Computed values

ωB97X-D3(BJ) gives gaseous Zr(NH2)2(NMe2)2⁺ (doublet, cation of: diamidobis(dimethylamido)zirconium) a lowest Hirshfeld spin population on one dimethylamido ligand of 0.08 and a highest Hirshfeld spin population on one dimethylamido ligand of 0.92.
ωB97X-D3(BJ) gives gaseous TiCp(NMe2)3⁻ (doublet, anion of: (cyclopentadienyl)tris(dimethylamido)titanium) a lowest Hirshfeld spin population on one dimethylamido ligand of 0.02 and a highest Hirshfeld spin population on one dimethylamido ligand of 0.04.
ωB97X-D3(BJ) gives gaseous MoO(NMe2)2⁻ (doublet, anion of: bis(dimethylamido)oxomolybdenum) a lowest Hirshfeld spin population on one dimethylamido ligand of 0.05 and a highest Hirshfeld spin population on one dimethylamido ligand of 0.07.
ωB97X-D3(BJ) gives gaseous Ti(NH2)(NMe2)2⁻ (triplet, anion of: amidobis(dimethylamido)titanium) (remark: a ground state's spin is unsure; the ion is at best metastable) a lowest Hirshfeld spin population on one dimethylamido ligand of 0.06 and a highest Hirshfeld spin population on one dimethylamido ligand of 0.11.